Simulation summary

| formula | symmetry | case | functional | substitution energy E_sub [eV] |
|---|---|---|---|---|
| BaPt2 | Fd-3m | Pd substituting for Pt, 1 in 16 | DFT-HSE06 | 0.15 |